Computed values

crystal; symmetry; case; theory; remark; result
O atom adsorbed on Mo(110) at a C6H6 precoverage of 1.1 nm⁻²; -; periodic surface cell of 1.75 square nanometres; rev-vdW-DF2; -; "net Bader charge on the adsorbate -1.10 e; work function change on adsorption 0.01 eV; highest harmonic wavenumber of the adsorbate 482 cm-1"
reaction between surface-bound SiN(CH3)2 and H that leaves HN(CH3)2 and Si adsorbed on a PtSi(011) surface terminated by silicon (Miller indices for b < a < c); -; -; rev-vdW-DF2; not checked against measurements; reaction energy (each species adsorbed separately) 0.32 eV
an adlayer of CO on Rh(211); -; 1.07 nm² cell; rev-vdW-DF2; -; "work function (9.4 per nm²) 6.87 eV; mean Bader charge per adsorbate (9.4 per nm²) -0.17 e; work function (11.2 per nm²) 7.14 eV; mean Bader charge per adsorbate (11.2 per nm²) -0.17 e; work function (13.1 per nm²) 7.04 eV; mean Bader charge per adsorbate (13.1 per nm²) -0.17 e"
amorphous InGaZnO4; -; "Ga atom (bonded to 4 O; 3.27 Å from the defect) at an O vacancy holding one H (charge +1; as H on metal; the missing O was bonded to 3 In and 1 Zn; nearest metals Zn at 1.8 Å, In at 2.2 Å, In at 2.3 Å, In at 2.5 Å and Zn at 3.0 Å)"; LAK on r2SCAN geometries; "such values missed their lab check; a learned potential made the glass"; quadrupole coupling C_Q of ⁷¹Ga -19.7 MHz
near-interface Si dangling bond with three C back-bonds at SiO2 on both polar faces of 4H-SiC, in model 3; -; 0.6 Å into the 4H-SiC from interface 1, the Si face, (0001), of 4H-SiC against SiO2, total charge 0, reaction: Si• + H2 → Si-H + H; HISS; "one path at one site in one model; the released atom ends up bonded, not free; the reactants have a lower arrangement; the same calculation in HSE06 missed its lab check"; energy of the initial state relative to the neutral dangling bond alone and H2 in the gas 0.21 eV
otherwise bare Si(001)-(2×1) with one P atom immediately beneath the site; -; "reaction SiH2* → SiH* + H* (decomposition of an adsorbed fragment; the group's H moves to a surface Si atom that is bonded to its site) bridging neighbouring atoms of two dimers in one row (Si and Si), 2.36 nm² simulation cell"; transition-state theory on HSE06-D3(BJ)//r2SCAN+rVV10; r2SCAN+rVV10 missed its lab check on barriers; "log10 of the rate constant of crossing the barrier in s⁻¹ (400 °C) 5.9; log10 of the rate constant of crossing the barrier in s⁻¹ (600 °C) 7.5; log10 of the rate constant of crossing the barrier in s⁻¹ (800 °C) 8.6; log10 of the rate constant of crossing the barrier in s⁻¹ (1000 °C) 9.3"
1,2,4-triazole adsorbed on bare θ-TaN(0001), ending in Ta; -; molecularly adsorbed at 1.12 per nm²; r2SCAN+rVV10; the surface is metastable, as it has a lower form; "net Bader charge on the adsorbate -1.70 e; work function change on adsorption -1.14 eV"
aqueous-phase Si–C scission by F⁻ in the Si(OH)3-CH(SiH3)2 cluster model of SiC or SiCO; -; associative pathway, 3 additional explicit waters, etchant concentration 1 mol/L; ωB97M-V/SMD//B3LYP-D4; this method missed its lab check; "Gibbs energy barrier at 25 °C (largest rise from the reactants or any minimum reached first) 107.0 kJ/mol; log10 of the Eyring rate per bond in s⁻¹ (25 °C, 1 mol/L of etchant) -5.9; log10 of the second-order Eyring rate constant per bond in L mol⁻¹ s⁻¹ (25 °C, dilute limit) -5.9"
adlayer of OH on the Al-terminated (100) surface of RuAl; -; periodic surface cell of 1.07 square nanometres; optB88-vdW//rev-vdW-DF2; "not checked against measurements; at best metastable in rev-vdW-DF2; lies above a mixture of thinner and denser layers in rev-vdW-DF2"; mean formation energy per adsorbate (15.8 per nm², against H2O(g) and H2(g)) -1.17 eV
gas-phase reaction BH2N(CH3)2 → BN(CH3)2 + H2; -; -; optB88-vdW//PBE0-D3(BJ); the same calculation in ωB97M-V missed its lab check on main-group barriers; activation enthalpy at 298 K (one step) 359.7 kJ/mol
HfZrO4; Pc; vacant O site paired with an Al-for-Hf substitution, ferroelectric orthorhombic phase with alternating (001) planes of Hf and Zr, q = +1, at the O site neighboring 2 Hf at 2.04–2.13 Å and 1 Zr at 2.17 Å; r2SCAN meta-GGA; -; "Bader charge of O (one atom 3.1 Å from the defect's centre) -1.42 e; Bader charge of O (mean over 2 atoms 3.2 Å from the defect's centre) -1.32 e; Bader charge of Zr (one atom 3.2 Å from the defect's centre) 2.63 e; Bader charge of Hf (one atom 3.3 Å from the defect's centre) 2.61 e; Bader charge of O (mean over 2 atoms 3.4 Å from the defect's centre) -1.35 e; Bader charge of Zr (one atom 3.4 Å from the defect's centre) 2.68 e"
H at the coincidence interface of Mo(110) with TiN(001); -; one solute atom per 0.84 nm², matched at 12:10 surface cells, rotated by 26.2°, TiN strained by -1.9% and -4.1%; r2SCAN meta-GGA; "not checked against measurements; an idealized interface, with no sites tried inside the TiN"; segregation energy from an interstitial site in bulk Mo (negative if bound) (most stable site) -0.94 eV
short-circuited Ru(0001)/Hf0.5Zr0.5O2(111)/Ru(0001) capacitor with a polar Pca2_1 film; -; 6 cation planes thick, ordered alloy, hcp Ru strained to fit the film, abrupt single-domain model, polarization counted from cubic fluorite, polarized from bottom to top, with one O vacancy just under cation plane 6 from the bottom (by its place in the cubic fluorite), on a site that is threefold in the bulk, one per 45 Å², neutral cell, planes counted from the interface that the polarization points away from; r2SCAN+rVV10; not checked against measurements; "density of states at the Fermi level in cation plane 1 0.091 per eV per cation; density of states at the Fermi level in cation plane 2 0.0055 per eV per cation; density of states at the Fermi level in cation plane 3 0.00032 per eV per cation; density of states at the Fermi level in cation plane 4 0.00070 per eV per cation; density of states at the Fermi level in cation plane 5 0.012 per eV per cation; density of states at the Fermi level in cation plane 6 0.15 per eV per cation"
CaC2-type YC2; -; after r2SCAN structural relaxation; HSE06 + Boltzmann transport with a constant mean free path; not checked against measurements; "transverse orbital magnetoresistance Δρ/ρ (averaged over three axes, with field times mean free path at 100 T nm) 0.90 %; transverse orbital magnetoresistance Δρ/ρ (averaged over three axes, with field times mean free path at 1000 T nm) 15 %; longitudinal orbital magnetoresistance Δρ/ρ (averaged over three axes, with field times mean free path at 100 T nm) 0.16 %; longitudinal orbital magnetoresistance Δρ/ρ (averaged over three axes, with field times mean free path at 1000 T nm) 3.5 %"
NH3(ads) → NH2(ads) + H(ads) on NiAl(110) with mixed Al/Ni termination; -; -; RPBE//rev-vdW-DF2; not checked against measurements; reaction energy (each species adsorbed separately) 0.32 eV
gaseous RuO(OH); -; name: hydroxooxoruthenium; ωB97X-D3(BJ); a ground state's spin is unsure; "Hirshfeld charge on the Ru atom 0.46 e; Hirshfeld charge on the lone O on the central Ru -0.28 e; Hirshfeld charge on the hydroxo ligand -0.17 e; Hirshfeld spin population on the Ru atom 0.86; Hirshfeld spin population on the lone O on the central Ru 0.13; Hirshfeld spin population on the hydroxo ligand 0.01"
MgO; Fm-3m; sheared along [100] on (001), cell otherwise free to relax; r2SCAN meta-GGA; this method missed its lab check; "ideal shear strength (first peak of the true stress) 29.7 GPa; ratio of the ideal strength to the shear modulus 0.186"
Pca2_1 HfO2 (001) slab in vacuum (6 cation layers); -; bulk polarization along c, 1×2 supercell, F⁻ bound to the positive termination and F in place of O on the negative one, 3 of each per 52 Å² cell; r2SCAN+rVV10; "not checked against measurements; includes the effect of the field from its faces' net charge; it may have no barrier to the lower form; rough, as the bare film leaves this phase; only metastable"; energy change from the bare film (per pair of charges put on the faces, taking up HF and giving off H2O, negative if favorable) -2.450 eV
coincidence interface of Ir(111) with O-terminated α-quartz SiO2(0001); -; commensurate 13:4 interface supercell, rotated 13.9°, SiO2 strained -0.4%/-0.4%; RPBE; "the same calculation in r2SCAN missed its lab check; an idealized interface; the partner has distorted; the bare oxygen-rich face may have a lower form"; work of adhesion 2.58 J/m²
HF pathway for Si–N cleavage of the SiO_xN_y model cluster Si(OSiH3)2(NH2)-NHSiH3 in water; -; associative pathway, 3 additional explicit waters, etchant concentration 1 mol/L; ωB97M-V/SMD//B3LYP-D4; "this method missed its lab check; the change with temperature is unreliable; probably overstates the barrier, as another protonated group would leave first; ωB97M-V's Si-N barriers are far below those from measured etch rates"; "Gibbs energy barrier at 80 °C (largest rise from the reactants or any minimum reached first) 58.2 kJ/mol; log10 of the Eyring rate per bond in s⁻¹ (80 °C, 1 mol/L of etchant) 4.3"
Al3Ti(110)-Al surface carrying an atomic Ti adlayer; -; periodic surface cell of 1.4 square nanometres; rev-vdW-DF2; "lies above a mixture of thinner and denser layers in rev-vdW-DF2; the program warned about an electronic state"; "mean Bader charge per adsorbate (12.9 per nm²) 0.30 e; work function (15.7 per nm²) 3.62 eV; mean Bader charge per adsorbate (15.7 per nm²) 0.20 e"
gas-phase cleavage of the parent ion RuOF4⁺ into the fragment ion RuF4⁺ and atomic O; -; -; ωB97M-V//ωB97X-D3(BJ); "not checked against measurements; unsure, as CCSD(T) disagrees; a ground state's spin is unsure"; dissociation energy at 0 K 2.58 eV
polar orthorhombic (Pca21) ZrO2 with In on 12.5% of the cation sites and compensating vacancies on 3.12% of the O sites; -; stress-free, one quasi-random Zr28In4O62 cell, uniform polarization reversal through the tetragonal structure; HSE06 on r2SCAN+rVV10 geometries; -; computed band gap (at the transition state) 5.26 eV
one fluorine atom on free-standing single-layer hexagonal BN containing a single boron vacancy; -; -; RPBE-D3(0) on r2SCAN+rVV10 geometries; "r2SCAN+rVV10 missed the one such barrier measured; partly strain, at r2SCAN+rVV10's lattice constant"; "energy relative to the free atom (at the transition state for passing through) -1.84 eV; energy relative to ½ F2 (at the transition state for passing through) -0.86 eV; energy relative to an adatom on the pristine sheet (at the transition state for passing through) -0.04 eV"